According to r2SCAN+rVV10, an O atom (bonded to C, and to Al of the surface; accepting an H bond from O) of intact adsorbed acetylacetone (enol) on clean (1-102) face of Al2O3 in the alpha phase (θ = 0.82 nm⁻²) (remark: at best metastable, as a reacted form is lower) has a bond length O-C of 1.26 Å, a bond length O-Al (to the surface) of 1.90 Å, a hydrogen-bond length from H to its acceptor (accepted from O) of 1.68 Å and a height above the adsorbate-free surface's top heavy atom of 1.5 Å.
At the r2SCAN+rVV10 level, an O atom (bonded to C, and to Ti of the surface) of intact adsorbed COS on clean (100)-oriented TiN surface (θ = 0.86 nm⁻²) shows a bond length O-C of 1.28 Å, a bond length O-Ti (to the surface) of 2.10 Å and a height above the adsorbate-free surface's top heavy atom of 1.8 Å.
At the r2SCAN+rVV10 level, an O atom (bonded to C and Hf; one of 4 alike) of intact adsorbed Hf(OEt)4 on CH3-functionalized a-SiO2 with 4.1 Si-CH3 sites per nm² (θ = 0.34 nm⁻²) (remark: one small patch, and a learned potential made the glass) shows a bond length O-C of 1.40 Å, a bond length O-Hf of 1.93 Å and a height above the adsorbate-free surface's top heavy atom of 2.6 Å.
At the r2SCAN+rVV10 level, an O atom (in C5MoO5; bonded to C; one of 5 alike) of reacted Mo(CO)6 (split into C5MoO5 (on Ge and Si) and CO (on Si)) on bare Si0.5Ge0.5(100) slab with surface dimers buckled in a p(2 × 2) pattern (θ = 0.82 nm⁻²) (remark: one random arrangement of the alloy; other products may be lower) shows a bond length O-C of 1.15 Å and a height above the adsorbate-free surface's top heavy atom of 1.9 Å.
At the r2SCAN+rVV10 level, an O atom (in C9H21O3Ti; bonded to C and Ti, and to Hf of the surface) of the adsorbed product of the step O-H* + Ti(OiPr)4 → O-Ti(OiPr)3* + iPrOH on HfO2(001) (monoclinic, hydroxylated, bridging OH at 7.6 nm⁻²) (θ = 0.95 nm⁻²) (remark: the product may have lower forms) shows a bond length O-C of 1.45 Å, a bond length O-Ti of 1.95 Å, a bond length O-Hf (to the surface) of 2.24 Å and a height above the adsorbate-free surface's top heavy atom of 0.9 Å.
At the r2SCAN+rVV10 level, an O atom (in C5HF6O2; bonded to C, and to Y of the surface; one of 2 alike) of reacted hexafluoroacetylacetone (enol) (split into C5HF6O2 (on Y) and H (on O)) on fluorinated bixbyite Y2O3(111) surface (3.1 bridging F/nm²) (θ = 0.52 nm⁻²) (remark: other products may be lower) shows a bond length O-C of 1.24 Å, a bond length O-Y (to the surface) of 2.40 Å and a height above the adsorbate-free surface's top heavy atom of 0.8 Å.